Calculated properties

When rhombohedral SnSi<sub>3</sub>O<sub>8</sub> (No. 160) is calculated with GGA-PBEsol, the electron effective mass m* is 0.77 m_0.